gaseous SO, name: sulfur monoxide by ωB97M-V//ωB97X-D3(BJ) -> spin degeneracy of the electronic ground state 3
gaseous SiCl3(OiPr)⁺, doublet, cation of: trichloro(isopropoxy)silane by ωB97X-D3(BJ) -> zero-point energy correction 2.783 eV
bare W(110), reaction SiH3(NiPr2) → SiH2(NiPr2)* + H* (SiH3(NiPr2) = (diisopropylamino)silane) at a full inhibitor layer of (dimethylamino)trimethylsilane (bound by SiMe3(NMe2) → SiC5H14N* + ½ H2; 2.0 per nm²), 1.48 nm² cell, gas at 10 Pa by transition-state theory on r2SCAN+rVV10 (remark: not checked against measurements; an unconfirmed saddle; other bonds change too; the inhibitors move aside, over an unknown barrier; with estimated vibrations) -> log10 of the net rate per site in s⁻¹ at 150 °C, ignoring competing reactions 4.3, log10 of the net rate per site in s⁻¹ at 250 °C, ignoring competing reactions 4.3, log10 of the net rate per site in s⁻¹ at 350 °C, ignoring competing reactions 4.3
reaction Ru(C6H6)(tmm)* → Ru(CH2C(CH)CH2)(C6H6)* + H* on Ru(0001) precovered with 12.6 O per nm², 1.59 nm² cell, tmm: trimethylenemethane by r2SCAN+rVV10//rev-vdW-DF2 (remark: the same calculation in rev-vdW-DF2 missed its lab check on clean surfaces' barriers; the barrier may be too low, as DFT didn't follow the whole path) -> activation energy of the reverse reaction from the separately adsorbed products 1.25 eV
bare TiN(100) slab, reaction MoOCl4 → MoOCl3* + Cl* at a full inhibitor layer of butanethiol (bound by BuSH → C4H9S* + ½ H2; 5.6 per nm²), less one molecule per cell,, surface cell area 1.78 nm², p = 10 Pa by transition-state theory on rev-vdW-DF2//r2SCAN+rVV10 (remark: not checked against measurements; from a constrained structure, not a true saddle; other bonds change too; the adsorbed precursor is ionized, so this holds only at about one per cell; the inhibitors move aside, over an unknown barrier; the product can fall back, so it assumes a further step that takes 1 s; the reference layer relaxed to a lower form; the top may be a constrained point on the way into the layer; with estimated vibrations) -> log10 of the net rate per site in s⁻¹ at 250 °C, ignoring competing reactions -1.8, log10 of the net rate per site in s⁻¹ at 400 °C, ignoring competing reactions -4.6, log10 of the net rate per site in s⁻¹ at 550 °C, ignoring competing reactions -6.4
the aqueous cleavage of the Si-O bond of Si(CH3)-O at a corner of the cage Si4O6, whose other corners bear H (a cluster model of a low-k organosilicate) by HF, 3 further explicit waters, etchant at 1 mol/L, associative path by ωB97M-V/SMD//B3LYP-D4 (remark: this method missed its lab check; the change with temperature is unreliable) -> largest free energy barrier at 80 °C measured from the reactants or any preceding minimum 68.7 kJ/mol, log10 of the pseudo-first-order Eyring rate constant per bond in s⁻¹ at 80 °C and 1 mol/L etchant 2.7
amorphous SiO2 with 4.1 OH per nm², reaction OH* + Si(OH)(OtBu)3 → C12H27O4Si* + H2O (Si(OH)(OtBu)3 = tris(tert-butoxy)(hydroxy)silane), 1.45 nm² cell, gas at 10 Pa by transition-state theory on rev-vdW-DF2//r2SCAN+rVV10 (remark: this method missed its lab check on sticking probabilities; one patch of a glass that a learned potential made; the slab has a lower form; with estimated vibrations) -> Arrhenius activation energy of the reaction from the adsorbed state at 250 °C 1.43 eV, log10 of the rate constant from the adsorbed state in s⁻¹ at 250 °C -1.1, lg(k_rev/s⁻¹), T = 250 °C -0.7, log10 of the reactive sticking coefficient at 250 °C -7.8
silicon dangling bond with two Si neighbors and one O neighbor, near the interface of an Al2O3/SiO2 bilayer on Si(001), interface 4 (lower Si(001) face in contact with SiO2), 0.5 Å into the Si by TASK (remark: one site in one model; one charge is only metastable; the same calculation in HSE06 failed its lab check) -> energy of the 0/-1 charge transition level above the valence-band maximum of silicon 1.13 eV
bare MgO(100), Al atom (bonded to 3 C, and to O of the surface) of intact adsorbed AlMe3, coverage 0.71 per nm² by r2SCAN ΔSCF on r2SCAN+rVV10 geometries (remark: not checked against measurements) -> Al 2p3/2 binding energy shift relative to Al bonded to 3 C in gas-phase trimethylaluminum -2.46 eV, initial-state part of the Al 2p3/2 shift (relative to Al bonded to 3 C in gaseous AlMe3) -1.22 eV, final-state (screening) part of the Al 2p3/2 shift (relative to Al bonded to 3 C in gaseous AlMe3) -1.24 eV
cubic BN (F-43m), shear displacement of 1/2[1-10] across the (110) slip plane by LDA on r2SCAN geometries (remark: not checked against measurements) -> unstable stacking fault energy γ_usf with relaxation only normal to the slip plane 9015 mJ/m²
wurtzite ZnO (10-10) slab model (space group P63mc, 6 cation layers, no substrate), (2×1) surface cell of 34 Å², 5 H2O adsorbed per side by LDA on r2SCAN+rVV10 geometries (remark: the same calculation in r2SCAN+rVV10 missed its lab check) -> E_surf (mean of both faces, relative to the crystal and free H2O at 0 K) -1.99 J/m², E_ads per H2O on the clean slab (negative if exothermic) -1.310 eV
gaseous Ta(CF3)Cl4, name: tetrachloro(trifluoromethyl)tantalum by binary-encounter-Bethe (BEB) theory on Hartree-Fock orbitals with an ωB97M-V threshold (remark: not checked against measurements; Hartree-Fock's electronic state may differ from DFT's) -> ionization rate constant Kiz for Maxwellian electrons at Te = 2 eV 1.5e-16 m³/s, ionization rate constant Kiz for Maxwellian electrons at Te = 3 eV 1.8e-15 m³/s, ionization rate constant Kiz for Maxwellian electrons at Te = 5 eV 1.6e-14 m³/s, ionization rate constant Kiz for Maxwellian electrons at Te = 10 eV 1e-13 m³/s